Calculated properties

Zn on Hf's site near the interface of amorphous HfO2 on amorphous InGaZnO4, 1.3 Å into the amorphous HfO2 from interface 2, at a site bonded to 6 O / HSE06 (remark: one site in one model; a metastable level; includes a wider rearrangement of the stack; involves a charge at which the stack's own anions bond to each other; this method missed its lab check) / transition level above valence band of amorphous InGaZnO4 (+2/+1) 1.78 eV / transition level below conduction band of amorphous InGaZnO4 (+2/+1) 0.85 eV / transition level above valence band of amorphous HfO2 (+2/+1) 1.28 eV / transition level below conduction band of amorphous HfO2 (+2/+1) 4.27 eV / transition level above valence band of amorphous InGaZnO4 (+1/0) 1.52 eV / transition level below conduction band of amorphous InGaZnO4 (+1/0) 1.10 eV
a-InGaO (In:Ga = 1:5), O atom (bonded to 2 In and 1 Ga; to 2 In and 2 Ga without the defect; 2.42 Å from the defect) at an O vacancy holding two H (charge +2; as one H on metal and a hydroxyl; the missing O was bonded to 3 Ga; nearest metals Ga at 1.9 Å, Ga at 2.2 Å, Ga at 2.3 Å, In at 3.5 Å and Ga at 3.7 Å) / HSE06 on r2SCAN geometries (remark: such values missed their lab check; a learned potential made the glass) / quadrupole coupling C_Q of ¹⁷O -5.58 MHz
MgZn3Se4 (space group P-43m, cubic), Si_i center, atomically ordered alloy / r2SCAN with HSE06 band edges (remark: a lower state may be missing; a charge may not be stable; the host's gap may be too narrow) / transition level above valence band (0/-1) 2.61 eV / transition level below conduction band (0/-1) 0.03 eV
a-In2O3, reaction In-O + NH3 → In-NH2 + H-O of one molecule with one In-O bond, at one 2.15 Å bond picked for a low product, with the attacked In bonded to 6 O, and the leaving O to 4 In at angles of 95°, 103° and 124° to the bond, at the transition state / r2SCAN+rVV10 (remark: a learned potential made the glass; other bonds change too; leaves out any barrier to the bond's final parting) / Bader charge of the attacked In 1.91 e / Bader charge of the leaving O -1.27 e / Bader charge of the molecule's N -1.45 e / Bader charge of the transferred H 0.53 e
bare Ti(0001), ordered monolayer of the carboxylic acid C9H18O2 (R-COOH → RCOO* + ½ H2, R = octyl) / rev-vdW-DF2 (remark: this kind of calculation missed its lab check; r2SCAN+rVV10's magnetism here may be an artefact; at one density or more, a carboxylate has bent over, and binds through its carbon too; at one density or more, without spin, though the layer may be magnetic) / packing density with the lowest energy per molecule (out of 3.85, 4.49 and 5.39) 3.85 molecules/nm²
pristine GaAs(110), band of the As-Si stretch of Si bonded to As and three C (one mode per cell) at the reacting site after the step SiMe3(NMe2) → SiMe3* + NMe2*, 1.4 nm² surface cell / PBEsol (remark: the product may have lower forms) / harmonic wavenumber 325 cm-1
amorphous Ga2O3, Ga atom (neighbours O at 1.82, 1.84 and 1.87 Å; H at 1.53 Å; nearest metal Ga at 3.05 Å; 1.53 Å from the defect) at an O vacancy holding one H (charge -1; as H on metal; the missing O was bonded to 3 Ga; nearest metals Ga at 1.9 Å, Ga at 1.9 Å, Ga at 2.0 Å, Ga at 2.6 Å and Ga at 3.2 Å) / r2SCAN (remark: not checked against measurements; a learned potential made the glass; metals trap two of the electrons; without the cell's charged background, about 0.2 eV higher per unit of positive charge; with the core hole its sign may differ) / initial-state Ga 1s binding-energy shift (relative to its element's mean in the defect-free film) 0.17 eV / initial-state Ga 1s binding-energy shift (relative to the same atom without the defect) 0.02 eV
dimerized Ge(100)-(2×1) with one terminal Ge-Br bond per dimer atom, etch step (*Ge)2(*GeBr)GeBr + H2O(g) + H2O(g) → (*Ge)2(*GeBr)Ge(OH) + HBr(g) + H2O(g) (H2O replacing Br, with a second H2O as the proton's relay), cell area 1.28 nm² / r2SCAN+rVV10 (remark: the saddle may be that of another motion) / change in the cell's outward dipole (at the transition state, from the surface before the step) -0.05 e Å / Hirshfeld charge of the reacting Ge atom (at the transition state) 0.18 e / Hirshfeld charge of the reacting Br atom (at the transition state) -0.25 e
OH-covered monoclinic HfO2(-111) (2.3 terminal OH nm⁻², 2.3 bridging OH nm⁻²), band of the antisymmetric Mo-Cl stretch of Cl bonded to Hf and Mo (one mode per cell) at the reacting site after the step O-H* + MoOCl4 → O-MoOCl3* + HCl, 1.3 nm² surface cell / r2SCAN+rVV10 (remark: such values missed their lab check in r2SCAN+rVV10; other bonds also changed, which the equation doesn't show; the product may have lower forms; less sure, as it couples to atoms that were held) / harmonic wavenumber 354 cm-1 / harmonic wavenumber with D in place of H 353 cm-1
(101)-oriented α-cristobalite SiO2 with 4.9 single surface silanol groups per square nanometer, etch step (*O)3SiF + HF(g) → (*O)2SiF2 + *OH (HF breaking the Si-O back bond; biaxially strained by +2%), cell area 1.70 nm² / transition-state theory on rev-vdW-DF2//r2SCAN+rVV10 (remark: r2SCAN+rVV10 missed its lab check on barriers; a higher saddle may lie on the way) / log10 of the rate of crossing the barrier in s⁻¹ (from the gas at 1 Torr, per free site, 250 °C) -5.0 / log10 of the rate of crossing the barrier in s⁻¹ (from the gas at 1 Torr, per free site, 600 °C) -2.0 / log10 of the rate constant of crossing the barrier in s⁻¹ (from the adsorbed state, 25 °C) -11.0 / log10 of the rate constant of crossing the barrier in s⁻¹ (from the adsorbed state, 250 °C) -0.9 / log10 of the rate constant of crossing the barrier in s⁻¹ (from the adsorbed state, 600 °C) 4.5
wurtzite AlN (space group P63mc), Sc on Al's site next to Zr on Al's site, in its lowest form at each charge / DD-r2SCAN (remark: its two charges lie on unlike sites or axes; not checked against measurements) / transition level above valence band (+1/0) 4.85 eV / pressure coefficient of the transition level's height above the valence band (+1/0) 12 meV/GPa / pressure coefficient of the transition level's depth below the conduction band (+1/0) 31 meV/GPa
a-GaZnO (Ga:Zn = 1:5), 10 non-hydroxyl O atoms (those within 4 Å of the defect) at interstitial H (charge -1; as a hydroxyl; nearest metals Zn at 2.3 Å, Zn at 2.3 Å, Ga at 2.4 Å, Zn at 2.4 Å and Zn at 2.6 Å) / r2SCAN (remark: not checked against measurements; a learned potential made the glass; it may ionize in a larger cell; metals trap two of the electrons, and in HSE06 such forms are almost never as stable as charge +1; without the cell's charged background, about 0.2 eV higher per unit of positive charge) / mean initial-state O 1s binding-energy shift (relative to the same atoms without the defect) -0.13 eV
clean Si(001)-(2×1) surface, band of the Ge-H stretch of GeH bonded to three Si (one mode per cell) at the reacting site after the step H2O(g) → OH* + H* (at neighbouring atoms of two dimers in one row (bare Ge and bare Ge)), 2.4 nm² surface cell / r2SCAN+rVV10 (remark: the product may have lower forms) / mean length of the stretching bonds 1.533 Å / Cartesian force constant between the bond's two atoms (along the bond) 15.6 eV/Å²
aqueous conversion of [Ti(C4H4O6)(H2O)4]⁺ (octahedral, doublet, ligand bound by 1 alcohol O and 1 carboxyl O, protonated at alcohol O and carboxyl O) to [Ti(C4H5O6)(OH)(H2O)4]⁺ (octahedral, doublet, ligand bound by 1 carboxyl O, protonated at alcohol O ×2 and carboxyl O), balanced by liquid water; ligand, in any protonation state: L-tartrate / LC-ωPBE-D3(BJ)/SMD//B3LYP-D4 with no outer waters (remark: not checked against measurements) / standard Gibbs energy change at 25 °C 27.7 kJ/mol
gaseous SbClBr2, name: dibromochloroantimony / binary-encounter-Bethe (BEB) theory on G0W0 levels//ωB97X-D3(BJ) (remark: not checked against measurements) / electron-impact ionization rate coefficient (Maxwellian electrons, kT = 2 eV) 5.1e-16 m³/s / electron-impact ionization rate coefficient (Maxwellian electrons, kT = 3 eV) 4.3e-15 m³/s / electron-impact ionization rate coefficient (Maxwellian electrons, kT = 5 eV) 2.8e-14 m³/s / electron-impact ionization rate coefficient (Maxwellian electrons, kT = 10 eV) 1.3e-13 m³/s
gas-phase SiH2Cl2 activation by Rh(CH2CHCH2)(CO)2 through oxidative addition to yield Rh(CH2CHCH2)(SiH2Cl)Cl(CO)2 / ωB97X-D3(BJ) (remark: the path may end in a higher isomer of the product) / Si-Cl distance (broken bond, in the product) 4.77 Å / Si-Cl Mayer bond order (broken bond, in the product) 0.07
gaseous PtCpMe3, name: (cyclopentadienyl)trimethylplatinum / ωB97M-V//ωB97X-D3(BJ) (remark: not checked against measurements) / vertical ionization energy 8.02 eV / adiabatic ionization energy 7.72 eV / adiabatic electron affinity (the anion is rearranged) 0.30 eV / anion vertical detachment energy (the anion is rearranged) 2.92 eV
elementary step Si2H6(ad) → SiH3SiH2(ad) + H(ad) on acac-modified Ir(211) (ligand density 1.6 nm⁻²), 1.82 nm² cell, acac: acetylacetonate / harmonic transition-state theory on rev-vdW-DF2 (remark: this method missed its lab check on clean surfaces' barriers; the layer has a lower arrangement that the search missed; the search may have missed a lower arrangement of the layer; the saddle is mainly another motion than the bond's breaking; may be too fast, as any rise to the separated fragments isn't counted; a reactant or product has no intact minimum) / log10 of the reaction probability per collision from the gas (300 °C, if the layer doesn't block it) -0.2
adsorbate-free wurtzite ZnO(10-10), ligand transfer O* + POCl3 → O-POCl2* + Cl*, which hands Cl to a top Zn atom (originally bonded to 3 O), 1.34 nm² supercell / r2SCAN+rVV10 (remark: not checked against measurements) / adsorption energy before reaction (negative if bound) -1.09 eV / reaction energy (from the separated reactants to the product) -3.49 eV
wurtzite GaN (space group P63mc), Mn on Ga's site next to interstitial Be, in its lowest form at each charge / HSE06 (remark: the pair may not be bound; not checked against measurements) / transition level above valence band (+3/+2) 0.06 eV / pressure coefficient of the transition level's height above the valence band (+3/+2) 1 meV/GPa / pressure coefficient of the transition level's depth below the conduction band (+3/+2) 37 meV/GPa
gas-phase reaction B(SiCl3)Cl2 → BCl2 + SiCl3 / a collision-limit estimate on ωB97M(2)//PBE0-D3(BJ) (remark: not checked against measurements) / log10 of an upper bound on the high-pressure rate constant in s⁻¹ (200 °C) -21.5 / log10 of an upper bound on the high-pressure rate constant in s⁻¹ (300 °C) -14.4 / log10 of an upper bound on the high-pressure rate constant in s⁻¹ (400 °C) -9.4
Pt2Al3 (space group P-3m1, trigonal), suspended (0001)-oriented film, 3.11 nm in thickness,, slab of 30 atomic layers cleaved to leave Al 0.97 Å above the underlying Pt plane on each face / r2SCAN (remark: this method missed its lab check on elements' work functions) / work function 4.32 eV
reaction MoCp(CO)2(NO)* → Mo(CO)2(NO)* + (Cp)* on Mo(321) precovered with 10.8 NH per nm², supercell area of 1.67 nm² / optB88-vdW//rev-vdW-DF2 (remark: the same calculation in rev-vdW-DF2 missed its lab check on clean surfaces' barriers; the surface itself rearranges; an adsorbed state may be short-lived; it may split as it lands; the barrier may be far too high, as the path may not begin at the reactant's lowest pose; only an estimate, as no saddle converged) / activation barrier from the adsorbed reactant 2.33 eV
Sc/H co-substituted tetragonal Hf0.5Zr0.5O2 of space group P42/nmc, with Sc on 6.25% of cation sites and H on 3.12% of anion sites, σ = 0, single SQS configuration, Hf15Zr15Sc2O62H2 / r2SCAN+rVV10 / volume per cation site 33.11 Å³